At the r2SCAN+rVV10 level, C$_{11}$H$_{18}$Cl$_{2}$N$_{4}$OPdS in P$\bar{1}$, no. 2 shows a mean Bader basin volume (Cl) of 31.3 Å³.